{"formula": "HfZrO4", "sg": "Pc", "case": "F on O's site next to Sc on Hf's site, polar orthorhombic phase, Hf and Zr in alternate (001) planes, charge -1, spin 1/2, on the O site with 2 Hf and 1 Zr at a mean 2.11 Å, about C1 symmetry, nucleus: Zr with 7 O at 2.02 to 2.30 Å, 3.52 Å from the atom with the most spin", "xc": "HSE06", "remark": "hardly checked against measurements for such a metal; much of the isotropic part may be the PAW potential's error; the isotropic part is numerically unsure by about 3 MHz; the orbital term is left out, and may be large; the isotropic part lacks core polarization", "isotropic ⁹¹Zr HFCC [MHz]": -7.90}
{"formula": "ordered In₀.₇₅Al₀.₂₅As", "sg": "P-43m", "case": "Ir at the In position (Ir_In), alloy with ordered site occupancies", "xc": "r2SCAN+rVV10 with HSE06 band edges", "remark": "a charge may not be stable", "maximum stable charge state, q_max [e]": 2, "lowest stable charge state [e]": -1}
{"formula": "diamond cubic Si", "sg": "Fd-3m", "case": "Pt-Te pair (Pt_Si–Te_Si), charge +1, spin 1/2, about Cs symmetry, nucleus: Pt with 3 Si at 2.32 to 2.33 Å and 1 Te at 2.59 Å, part of the defect and with the most spin", "xc": "DD-PBE0 on HSE06 geometries", "remark": "transition-metal guests' couplings missed their lab check; much of the isotropic part may be the PAW potential's error; the orbital term is left out, and may be large", "isotropic hyperfine interaction a_iso with platinum-195 [MHz]": -182}
{"formula": "GeSe in non-crystalline form", "case": "reaction Ge-Ge + CH3OH → Ge-OCH3 + H-Ge of one molecule with one Ge-Ge bond, 3 typical bonds, averaged", "xc": "r2SCAN on r2SCAN+rVV10 geometries", "remark": "barely checked against measurements; a learned potential made the glass; probably about 0.2 eV too low, to judge by coupled cluster on molecules; many such bonds gave no path; at some sites the attacked bond doesn't fully break; at some sites it includes a lasting rearrangement of the glass", "transition-state energy relative to the gas-phase molecule and pristine glass [eV]": 2.41}
{"formula": "Hf(NH2)CpCl3 adsorbed on Hf/N-terminated HfN(100)", "xc": "rev-vdW-DF2", "d_min(Hf_ads-Hf_surf) [Å]": 3.71, "d(Cl_ads–Hf_surf), shortest [Å]": 2.61, "d(N_ads–Hf_surf), shortest [Å]": 2.29, "length of the longest Hf-C bond within the adsorbed species [Å]": 2.54, "length of the C–C bond in the adsorbed state [Å]": 1.42, "length of the longest Hf-Cl bond within the adsorbed species [Å]": 2.57}
{"formula": "GaP", "sg": "F-43m", "case": "Li interstitial at the (111) coherent twin boundary, rotation twin, charge state +1, relative to its most stable bulk site on the lower-energy side of the polar boundary", "xc": "HSE06 on r2SCAN geometries (VASP)", "remark": "not checked against measurements; a relaxation didn't converge; uncertain by about 0.005 eV from the potential step across the fault", "site energy at 2.8 Å from the fault center toward the anion face, next to 4 P [eV]": -0.012}
{"formula": "HfC", "sg": "Fm-3m", "case": "under [110] uniaxial tensile stress", "xc": "r2SCAN", "remark": "past the first instability in r2SCAN", "volume strain ε_V in tension at ε = 32.5% [%]": 21.2, "volume strain ε_V in tension at ε = 35% [%]": 22.5}
{"formula": "SiCl₂I_ads → SiClI_ads + Cl_ads on silicon-terminated Mo₅Si₃(110)", "xc": "r2SCAN+rVV10//rev-vdW-DF2", "remark": "the same calculation in rev-vdW-DF2 missed its lab check; further bonds break past the saddle", "reaction barrier measured from the adsorbed reactant [eV]": 0.17}
{"formula": "TiSi₂O₆ in non-crystalline form", "case": "reaction Si-O + H2O → Si-OH + H-O of one molecule with one Si-O bond, reaction at the bond whose TS lies lowest of those examined", "xc": "r2SCAN+rVV10", "remark": "barely checked against measurements; a learned potential made the glass; probably about 0.2 eV too low, to judge by coupled cluster on molecules; the search is unsure in glasses with a metal; the attacked bond doesn't fully break; includes the molecule's move from another atom, where it may react more easily", "E_act with respect to the molecule's most favorable state next to the bond [eV]": 0.96}
{"formula": "a Ga vacancy near the interface of SiO2 on the polar faces of Al0.25Ga0.75N", "case": "3.9 Å into the Al0.25Ga0.75N from interface 2, the N face, (000-1), of Al0.25Ga0.75N against SiO2, at a site bonded to 4 N", "xc": "HISS", "remark": "one site in one model; a metastable level in HSE06; a broken-symmetry spin state; the same calculation in HSE06 missed its lab check", "thermodynamic charge-state transition energy (+1/0) from the valence band top of Al₀.₂₅Ga₀.₇₅N [eV]": 1.46}
{"formula": "Ni₂Al₃", "sg": "P-3m1", "case": "Be at the Al position (Be_Al), most stable of the symmetry-inequivalent sites, chemical-potential limits from the pure elements or the onset of spontaneous vacancies, other compounds neglected", "xc": "optB86b-vdW on r2SCAN geometries", "remark": "not checked against measurements", "solution energy of Be under Ni-rich conditions, relative to bulk Be [eV]": -0.13, "solution energy of Be under Al-rich conditions, relative to bulk Be [eV]": 0.90}
{"formula": "substitutional Au at the Σ5(310)[001] symmetric tilt grain boundary in fcc Cu", "case": "0.20 nm² of boundary per Au atom, tensile test along the boundary normal at T = 0 K, in-plane lattice constants held fixed, 40-site bicrystal, shortest in-plane dimension 3.6 Å, boundary separation 12 Å", "xc": "r2SCAN", "remark": "not checked against measurements; usually a few % past an instability", "ideal tensile strength (maximum normal stress) [GPa]": 17.0}
{"formula": "hydroxylated monoclinic HfO2(-111), with 2.3 terminal OH and 2.3 bridging OH per nm²", "case": "band of the rock of CH3 bonded to S (2 modes per cell) at the reacting site after the step OH* + MeSO3H → O3SMe* + H2O, 1.3 nm² cell", "xc": "rev-vdW-DF2", "remark": "such values missed their lab check in r2SCAN+rVV10; the product may have lower forms", "intensity-weighted average harmonic wavenumber [1/cm]": 947}
{"formula": "first transition state of Ti-O bond breaking in the aqueous etching of TiO₂ by H₃PO₄ (modeled with the Ti(OH)₃-OTi(OH)₃ cluster)", "case": "1 further explicit water, etchant at 1 mol/L, a path on which the metal first binds the new group; at this point: Ti-O forms", "xc": "B3LYP-D4/C-PCM", "Ti–O distance to the leaving group [Å]": 1.825, "magnitude of the imaginary wavenumber [1/cm]": 85, "Ti-O distance (forming bond) [Å]": 2.891, "angle between the forming bond and the leaving-group bond [degrees]": 80}
{"formula": "Ti adatom on Si/Ti-terminated C54 TiSi2(100)", "case": "ideal bulk-terminated cut, axes labelled a < b < c", "xc": "r2SCAN", "remark": "not checked against measurements; a lower path may exist; may depend on the cell's size; uses lower magnetic states in which it wasn't relaxed; this ideal face wouldn't be stable in equilibrium; the path runs obliquely to this direction", "harmonic TST attempt frequency for the hop across [0-11] [THz]": 220, "abs(ν‡), imaginary mode at the transition state, across [0-11] [THz]": 2.5}
{"formula": "the reaction Ir(acac)(CO)2* → Ir(CH3C(O)CC(CH3)O)(CO)2* + H* on Ir(211) precovered with 2.2 B per nm²", "case": "1.82 nm² cell, acac: acetylacetonate", "xc": "harmonic transition-state theory on optB88-vdW//rev-vdW-DF2", "remark": "the same calculation in rev-vdW-DF2 missed its lab check on clean surfaces' barriers; may be too fast, as any rise to the separated fragments isn't counted", "log10 of the forward rate constant in s⁻¹ at 200 °C": 1.3, "log10 of the forward rate constant in s⁻¹ at 300 °C": 3.2, "log10 of the forward rate constant in s⁻¹ at 400 °C": 4.5, "reactive sticking coefficient at 300 °C (log10)": 0.0}